Simulation summary

Q: What does RPBE + a wind-force scattering model give for the vacancy-mediated Ni self-diffusion jump in dinickel silicide (Ni<sub>2</sub>Si) [#62] (2.56 Å hop, Δr = (-0.13, 0, -0.35) in fractional coordinates, Ni 4c site (NN Si, 2.32 Å) → Ni 4c site (NN Si, 2.29 Å)) (remark: the same calculation in r2SCAN missed its lab check; its sign is often wrong in transition metals)?
A: The wind effective charge–resistivity product K for current along the hop direction (negative if the atom is pushed with the electrons) is -232 μΩ cm.

Task: estimate the r2SCAN + a wind-force scattering model result for the vacancy-mediated Ti self-diffusion jump in titanium trialuminide (Al<sub>3</sub>Ti) [#139] (D0_22 structure, jump vector (0, -1, 0) in fractional coordinates, jump length 3.83 Å) (remark: this method missed its lab check; another atom leaves its site on the way; its sign is often wrong in transition metals).
Answer: wind effective charge–resistivity product K for current along the hop direction (negative if the atom is pushed with the electrons) -666 μΩ cm

Task: estimate the LAK + a wind-force scattering model result for the exchange of a solute In atom with a neighboring Ru vacancy in ruthenium metal (Ru) [#194] (jump distance 2.64 Å, fractional displacement (0.33, 0.67, 0.5)) (remark: the same calculation in r2SCAN missed its lab check; its sign is often wrong in transition metals).
Answer: wind effective charge–resistivity product K for current along the hop direction (negative if the atom is pushed with the electrons) 71 μΩ cm

Task: estimate the LAK + a wind-force scattering model result for the jump of one host Al atom into a neighboring Al vacancy in Al3Zr [Pm-3m] (2.89 Å jump with fractional vector 0.5, 0.5, 0) (remark: the same calculation in r2SCAN missed its lab check; its sign is often wrong in transition metals).
Answer: wind effective charge–resistivity product K for current along the hop direction (negative if the atom is pushed with the electrons) -47 μΩ cm

Task: estimate the PBEsol + a wind-force scattering model result for the vacancy-mediated Al self-diffusion jump in CuAl [#12] (monoclinic cell, β = 125°, initial site 2d (Al), final site 4i (Al, nearest-neighbor distance 2.43 Å, to Cu), separation 2.87 Å, jump vector (0.16, -0.5, -0.04) in units of the lattice vectors) (remark: the same calculation in r2SCAN missed its lab check).
Answer: wind effective charge–resistivity product K for current along the hop direction (negative if the atom is pushed with the electrons) -75 μΩ cm

Q: What does r2SCAN + a wind-force scattering model give for the vacancy-mediated Si self-diffusion jump in palladium monosilicide (PdSi) [#62] (jump distance 3.45 Å, fractional displacement (0, -1, 0)) (remark: this method missed its lab check; its sign is often wrong in transition metals; the jump passes through an intermediate minimum)?
A: The wind effective charge–resistivity product K for current along the hop direction (negative if the atom is pushed with the electrons) is -168 μΩ cm.

Task: estimate the RPBE + a wind-force scattering model result for the exchange of a solute Mo atom with a neighboring W vacancy in wolfram (W) [#229] (jump distance 2.74 Å, fractional displacement (0.5, 0.5, 0.5)) (remark: the same calculation in r2SCAN missed its lab check; the calculated sign isn't robust; its sign is often wrong in transition metals).
Answer: wind effective charge–resistivity product K for current along the hop direction (negative if the atom is pushed with the electrons) -2 μΩ cm

Q: What does PBEsol + a wind-force scattering model give for the vacancy-mediated Al self-diffusion jump in Ni<sub>2</sub>Al<sub>3</sub> [#164] (initial site Al 1a, final site Al 2d, hop distance 2.88 Å, jump vector [0.33, 0.67, -0.35] in crystal coordinates) (remark: the same calculation in r2SCAN missed its lab check; its sign is often wrong in transition metals)?
A: The wind effective charge–resistivity product K for current along the hop direction (negative if the atom is pushed with the electrons) is -83 μΩ cm.

Task: estimate the r2SCAN + a wind-force scattering model result for the vacancy-mediated Au self-diffusion jump in AuAl [#11] (jump between equivalent 2e Au sites (nearest neighbor Al at 2.61 Å), distance 2.96 Å, vector (0.38, -0.5, 0.04) in fractional coordinates, β = 92°) (remark: this method missed its lab check).
Answer: wind effective charge–resistivity product K for current along the hop direction (negative if the atom is pushed with the electrons) -268 μΩ cm

Q: What does PBEsol + a wind-force scattering model give for the jump of one solute Mn atom into a neighboring Au vacancy in Au [Fm-3m] (2.92 Å jump with fractional vector 0, 0.5, 0.5) (remark: the same calculation in r2SCAN missed its lab check; the calculated sign isn't robust)?
A: The wind effective charge–resistivity product K for current along the hop direction (negative if the atom is pushed with the electrons) is -25 μΩ cm.

Q: What does PBEsol + a wind-force scattering model give for the vacancy-mediated Si self-diffusion jump in pentamolybdenum trisilicide (Mo<sub>5</sub>Si<sub>3</sub>) [#140] (3.33 Å jump between equivalent Si(8h) sites, fractional displacement (0.17, -0.17, -0.5)) (remark: the same calculation in r2SCAN missed its lab check; the calculated sign isn't robust; its sign is often wrong in transition metals)?
A: The wind effective charge–resistivity product K for current along the hop direction (negative if the atom is pushed with the electrons) is -33 μΩ cm.

Q: What does r2SCAN + a wind-force scattering model give for the vacancy-mediated Ti self-diffusion jump in titanium monosilicide (TiSi) [#62] (jump distance 3.23 Å, fractional displacement (0.15, 0.5, 0.5)) (remark: this method missed its lab check; may be far off, as the crystal has few carriers; its sign is often wrong in transition metals)?
A: The wind effective charge–resistivity product K for current along the hop direction (negative if the atom is pushed with the electrons) is -134 μΩ cm, the electron-wind force coefficient K, Z<sub>wind</sub> × ρ, b-axis current (minus sign means driven along the electron flow) is -147 μΩ cm and the wind-force parameter K = Z*<sub>w</sub> ρ for c-axis current (negative when the electron wind pushes the atom along the electron flow) is -85 μΩ cm.

Task: estimate the r2SCAN + a wind-force scattering model result for the vacancy-mediated Al self-diffusion jump in ZrAl [#63] (jump distance 4.28 Å, fractional displacement (1, -0.14, 0.5)) (remark: this method missed its lab check; not relaxed in its magnetic state; may depend on the cell's size; another atom leaves its site on the way; its sign is often wrong in transition metals).
Answer: wind effective charge–resistivity product K for current along the hop direction (negative if the atom is pushed with the electrons) -94 μΩ cm, product of wind effective charge and resistivity, K = ρZ*_wind, current along the a axis (negative if the atom is pushed with the electrons) -77 μΩ cm and wind-force parameter K = Z*<sub>w</sub> ρ for c-axis current (negative when the electron wind pushes the atom along the electron flow) -161 μΩ cm

Task: estimate the LAK + a wind-force scattering model result for the exchange of a solute Rh atom with a neighboring Al vacancy in aluminium (Al) [#225] (jump distance 2.83 Å, fractional displacement (0, 0.5, 0.5)) (remark: the same calculation in r2SCAN missed its lab check).
Answer: wind effective charge–resistivity product K for current along the hop direction (negative if the atom is pushed with the electrons) -499 μΩ cm

Task: estimate the r2SCAN + a wind-force scattering model result for the jump of one host Zr atom into a neighboring Zr vacancy in ZrSi [Cmcm] (3.44 Å jump with fractional vector 0, 0.29, -0.5) (remark: this method missed its lab check; the calculated sign isn't robust; its sign is often wrong in transition metals).
Answer: wind effective charge–resistivity product K for current along the hop direction (negative if the atom is pushed with the electrons) 4 μΩ cm, electron-wind force coefficient K, Z<sub>wind</sub> × ρ, b-axis current (minus sign means driven along the electron flow) 139 μΩ cm and wind-force parameter K = Z*<sub>w</sub> ρ for c-axis current (negative when the electron wind pushes the atom along the electron flow) -315 μΩ cm

Q: What does PBEsol + a wind-force scattering model give for the vacancy-mediated Mo self-diffusion jump in molybdenum (Mo) [#229] (jump distance 2.73 Å, fractional displacement (0.5, 0.5, 0.5)) (remark: the same calculation in r2SCAN missed its lab check; its sign is often wrong in transition metals)?
A: The wind effective charge–resistivity product K for current along the hop direction (negative if the atom is pushed with the electrons) is 68 μΩ cm.

Task: estimate the RPBE + a wind-force scattering model result for the exchange of a solute Cr atom with a neighboring Cu vacancy in copper (Cu) [#225] (jump distance 2.53 Å, fractional displacement (0, 0.5, 0.5)) (remark: the same calculation in r2SCAN missed its lab check).
Answer: wind effective charge–resistivity product K for current along the hop direction (negative if the atom is pushed with the electrons) -146 μΩ cm

Task: estimate the PBEsol + a wind-force scattering model result for the vacancy-mediated Al self-diffusion jump in Al<sub>2</sub>Sc [#227] (jump distance 2.67 Å, fractional displacement (0, 0.25, 0.25)) (remark: the same calculation in r2SCAN missed its lab check; its sign is often wrong in transition metals).
Answer: wind effective charge–resistivity product K for current along the hop direction (negative if the atom is pushed with the electrons) -177 μΩ cm

Q: What does LAK + a wind-force scattering model give for the exchange of a solute Ga atom with a neighboring Nb vacancy in niobium metal (Nb) [#229] (jump distance 2.86 Å, fractional displacement (0.5, 0.5, 0.5)) (remark: the same calculation in r2SCAN missed its lab check; its sign is often wrong in transition metals)?
A: The wind effective charge–resistivity product K for current along the hop direction (negative if the atom is pushed with the electrons) is 66 μΩ cm.

Q: What does LAK + a wind-force scattering model give for the exchange of a solute Ir atom with a neighboring Ta vacancy in tantalum metal (Ta) [#229] (jump distance 2.86 Å, fractional displacement (0.5, 0.5, 0.5)) (remark: the same calculation in r2SCAN missed its lab check; its sign is often wrong in transition metals)?
A: The wind effective charge–resistivity product K for current along the hop direction (negative if the atom is pushed with the electrons) is 39 μΩ cm.

Task: estimate the LAK + a wind-force scattering model result for the jump of one host Si atom into a neighboring Si vacancy in MoSi2 [I4/mmm] (2.63 Å jump with fractional vector -0.5, -0.5, -0.17) (remark: the same calculation in r2SCAN missed its lab check; the scattering model may not suit this case; may be far off, as the crystal has few carriers; its sign is often wrong in transition metals).
Answer: wind effective charge–resistivity product K for current along the hop direction (negative if the atom is pushed with the electrons) 45 μΩ cm

Task: estimate the RPBE + a wind-force scattering model result for the exchange of a solute Nb atom with a neighboring Rh vacancy in metallic rhodium (Rh) [#225] (jump distance 2.69 Å, fractional displacement (0, 0.5, 0.5)) (remark: the same calculation in r2SCAN missed its lab check; its sign is often wrong in transition metals).
Answer: wind effective charge–resistivity product K for current along the hop direction (negative if the atom is pushed with the electrons) 106 μΩ cm

Q: What does RPBE + a wind-force scattering model give for the exchange of a solute Pt atom with a neighboring Ag vacancy in elemental silver (Ag) [#225] (jump distance 2.9 Å, fractional displacement (0, 0.5, 0.5)) (remark: the same calculation in r2SCAN missed its lab check)?
A: The wind effective charge–resistivity product K for current along the hop direction (negative if the atom is pushed with the electrons) is -241 μΩ cm.

Q: What does r2SCAN + a wind-force scattering model give for the vacancy-mediated Si self-diffusion jump in zirconium disilicide (ZrSi<sub>2</sub>) [#63] (2.6 Å hop between symmetry-equivalent Si sites (Wyckoff 4c, shortest bond Si–Si 2.60 Å), jump vector (-0.5, 0, -0.5) in fractional coordinates) (remark: this method missed its lab check; the scattering model may not suit this case; its sign is often wrong in transition metals)?
A: The wind effective charge–resistivity product K for current along the hop direction (negative if the atom is pushed with the electrons) is -213 μΩ cm, the product of wind effective charge and resistivity, K = ρZ*_wind, current along the a axis (negative if the atom is pushed with the electrons) is -207 μΩ cm and the wind-force parameter K = Z*<sub>w</sub> ρ for c-axis current (negative when the electron wind pushes the atom along the electron flow) is -218 μΩ cm.

Task: estimate the r2SCAN + a wind-force scattering model result for the vacancy-mediated Mo self-diffusion jump in Al<sub>8</sub>Mo<sub>3</sub> [#12] (Mo(4i) → equivalent site, d = 3.33 Å, fractional (Δx, Δy, Δz) = (-0.19, 0, -0.32), cell angle β = 101°) (remark: this method missed its lab check; the scattering model may not suit this case; may be far off, as the crystal has few carriers; the calculated sign isn't robust; its sign is often wrong in transition metals).
Answer: wind effective charge–resistivity product K for current along the hop direction (negative if the atom is pushed with the electrons) -4008 μΩ cm

Task: estimate the RPBE + a wind-force scattering model result for the vacancy-mediated Si self-diffusion jump in hafnium monosilicide (HfSi) [#62] (jump distance 2.45 Å, fractional displacement (-0.09, 0.5, 0.28)) (remark: the same calculation in r2SCAN missed its lab check; its sign is often wrong in transition metals).
Answer: wind effective charge–resistivity product K for current along the hop direction (negative if the atom is pushed with the electrons) -99 μΩ cm

Task: estimate the PBEsol + a wind-force scattering model result for the vacancy-mediated Pt self-diffusion jump in platinum monosilicide (PtSi) [#62] (jump distance 2.87 Å, fractional displacement (-0.5, 0, 0.12)) (remark: the same calculation in r2SCAN missed its lab check; the crystal distorts easily, so it may depend on the cell; its sign is often wrong in transition metals).
Answer: wind effective charge–resistivity product K for current along the hop direction (negative if the atom is pushed with the electrons) -493 μΩ cm and product of wind effective charge and resistivity, K = ρZ*_wind, current along the a axis (negative if the atom is pushed with the electrons) -381 μΩ cm

Q: What does RPBE + a wind-force scattering model give for the vacancy-mediated Al self-diffusion jump in HfAl [#63] (jump distance 4.18 Å, fractional displacement (1, 0.14, 0.5)) (remark: the same calculation in r2SCAN missed its lab check; another atom leaves its site on the way; its sign is often wrong in transition metals)?
A: The wind effective charge–resistivity product K for current along the hop direction (negative if the atom is pushed with the electrons) is -46 μΩ cm.

Task: estimate the r2SCAN + a wind-force scattering model result for the vacancy-mediated Co self-diffusion jump in cobalt disilicide (CoSi<sub>2</sub>) [#225] (jump distance 3.76 Å, fractional displacement (0, 0.5, 0.5)) (remark: this method missed its lab check; its sign is often wrong in transition metals; the jump passes through an intermediate minimum).
Answer: wind effective charge–resistivity product K for current along the hop direction (negative if the atom is pushed with the electrons) -524 μΩ cm

Q: What does LAK + a wind-force scattering model give for the vacancy-mediated Si self-diffusion jump in Rh<sub>2</sub>Si [#62] (jump distance 3.5 Å, fractional displacement (0.45, -0.5, 0.21)) (remark: the same calculation in r2SCAN missed its lab check; its sign is often wrong in transition metals)?
A: The wind effective charge–resistivity product K for current along the hop direction (negative if the atom is pushed with the electrons) is 94 μΩ cm.

Task: estimate the RPBE + a wind-force scattering model result for the jump of one host Al atom into a neighboring Al vacancy in CuAl2 [I4/mcm] (3.19 Å jump with fractional vector 0.18, -0.5, 0) (remark: the same calculation in r2SCAN missed its lab check).
Answer: wind effective charge–resistivity product K for current along the hop direction (negative if the atom is pushed with the electrons) -133 μΩ cm

Q: What does LAK + a wind-force scattering model give for the vacancy-mediated Al self-diffusion jump in Ni<sub>5</sub>Al<sub>3</sub> [#65] (3.31 Å hop between equivalent Al 4j sites, jump vector (0.5, 0.06, 0) in fractional coordinates, a < b) (remark: the same calculation in r2SCAN missed its lab check; its sign is often wrong in transition metals)?
A: The wind effective charge–resistivity product K for current along the hop direction (negative if the atom is pushed with the electrons) is 70 μΩ cm.